DFT results

crystal	symmetry	case	method	remark	result
CrB-type yttrium monosilicide	-	-3% strain applied along the [010] axis	CHGNet 0.3.0 (machine-learned potential)	-	strain energy per atom 3.809 meV atom⁻¹; σ (uniaxial, tension positive) -2.070 GPa
Al<sub>3</sub>NiCo<sub>2</sub>	#12	-4.5% biaxial strain in (001), no Poisson relaxation	PET-OMat-S (machine-learned potential)	-	strain energy per atom 63.00 meV atom⁻¹; ⟨σ<sub>∥</sub>⟩ (tension positive) -20.59 GPa
Al2NP	P3m1	+0.5% biaxial strain in the (0001) plane	PET-OMAD-S (machine-learned potential)	-	strain energy per atom 0.449 meV atom⁻¹; ⟨σ<sub>∥</sub>⟩ (tension positive) 0.956 GPa
tungstic oxide	#113	biaxial ε<sub>∥</sub> = -0.75%, (001) plane	DFT-PBEsol	doubtful: the cell's symmetry or starting geometry may have kept it from a lower structure	strain energy per atom 4.696 meV atom⁻¹; ⟨σ<sub>∥</sub>⟩ (tension positive) 0.157 GPa
chalcopyrite copper indium sulfide	#122	biaxial ε<sub>∥</sub> = -3%, (001) plane	PET-MAD-S 1.6 (machine-learned potential)	-	strain energy per atom 7.623 meV atom⁻¹; ⟨σ<sub>∥</sub>⟩ (tension positive) -2.061 GPa
ordered NaSn<sub>0.5</sub>Ge<sub>0.5</sub>Cl<sub>3</sub>	#146	uniaxial strain ∥ [1-100]: -1.5%, transverse dimensions constant	DFT (LDA)	-	strain energy per atom 0.498 meV atom⁻¹; σ (uniaxial, tension positive) -0.430 GPa
Sr3InO	Pm-3m	-2% biaxial strain in the (001) plane	revTPSS	doubtful	strain energy per atom 2.960 meV atom⁻¹
AlCsS<sub>2</sub>	#15	uniaxial strain ∥ [010]: +2.4%, transverse dimensions constant	DFT-r2SCAN	-	strain energy per atom 1.255 meV atom⁻¹; σ (uniaxial, tension positive) 0.519 GPa
stannite CZGSe	#121	-3.6% strain applied along the [100] axis	DFT-r2SCAN	-	strain energy per atom 4.420 meV atom⁻¹; σ (uniaxial, tension positive) -1.742 GPa
Bi<sub>2</sub>Na<sub>2</sub>O<sub>2</sub>SSe	#99	-1.5% strain applied along the [001] axis	r2SCAN+D4	-	strain energy per atom 1.028 meV atom⁻¹; σ (uniaxial, tension positive) -1.148 GPa
AuRb<sub>2</sub>Cl	#63	-1.2% strain applied along the [010] axis	DFT-PBEsol	-	strain energy per atom 0.381 meV atom⁻¹; σ (uniaxial, tension positive) -0.296 GPa
Sb<sub>2</sub>S<sub>2</sub>Te	#166	biaxial ε<sub>∥</sub> = +0.75%, (0001) plane	rev-vdW-DF2	-	strain energy per atom 0.691 meV atom⁻¹; ⟨σ<sub>∥</sub>⟩ (tension positive) 0.630 GPa
Ba2N2H	C2/c	+2% biaxial strain in the (001) plane, other dimensions held	SevenNet-0 (machine-learned potential)	-	strain energy per atom 2.898 meV atom⁻¹; ⟨σ<sub>∥</sub>⟩ (tension positive) 0.956 GPa
B2 barium telluride	-	biaxial ε<sub>∥</sub> = -0.5%, (001) plane	PET-OMAD-S (machine-learned potential)	-	strain energy per atom 0.507 meV atom⁻¹; ⟨σ<sub>∥</sub>⟩ (tension positive) -0.442 GPa
ordered BeSnP<sub>0.5</sub>As<sub>1.5</sub>	#5	+3% biaxial strain in (001), no Poisson relaxation	DFT-PBEsol	-	strain energy per atom 18.75 meV atom⁻¹; ⟨σ<sub>∥</sub>⟩ (tension positive) 4.422 GPa
Cd<sub>4</sub>BeMgSe<sub>2</sub>Te<sub>4</sub>	#5	+1% strain applied along the [010] axis	BEEF-vdW	-	strain energy per atom 0.210 meV atom⁻¹; σ (uniaxial, tension positive) 0.266 GPa
ZnMg<sub>2</sub>O<sub>3</sub>	#71	+1.6% strain applied along the [001] axis	PET-OMat-S (machine-learned potential)	-	strain energy per atom 1.852 meV atom⁻¹; σ (uniaxial, tension positive) 3.764 GPa
GaTlSSe	#12	-1.5% strain applied along the [100] axis	SCAN+rVV10	-	strain energy per atom 0.703 meV atom⁻¹; σ (uniaxial, tension positive) -0.894 GPa
TeS2	C2	+3.6% biaxial strain in the (100) plane, other dimensions held	r2SCAN+D4	-	strain energy per atom 13.91 meV atom⁻¹; ⟨σ<sub>∥</sub>⟩ (tension positive) 2.175 GPa
Pd<sub>3</sub>Na<sub>2</sub>O<sub>4</sub>	#71	-2% strain applied along the [001] axis	BLYP	-	strain energy per atom 1.656 meV atom⁻¹; σ (uniaxial, tension positive) -2.076 GPa
ScGaAl2N4	P-42m	-1.5% uniaxial strain along [001]	WC	-	strain energy per atom 1.056 meV atom⁻¹; σ (uniaxial, tension positive) -1.733 GPa
magnesium tin nitride	#122	+1% strain applied along the [100] axis	PET-MAD-S 1.6 (machine-learned potential)	-	strain energy per atom 0.463 meV atom⁻¹; σ (uniaxial, tension positive) 1.048 GPa
Sn<sub>2</sub>CdI<sub>6</sub>	#12	-1% strain applied along the [100] axis	rVV10	-	strain energy per atom 0.215 meV atom⁻¹; σ (uniaxial, tension positive) -0.158 GPa
GaZn<sub>2</sub>Ca<sub>3</sub>	#123	biaxial ε<sub>∥</sub> = -0.5%, (100) plane	PET-OMAD-S (machine-learned potential)	-	strain energy per atom 0.190 meV atom⁻¹; ⟨σ<sub>∥</sub>⟩ (tension positive) -0.262 GPa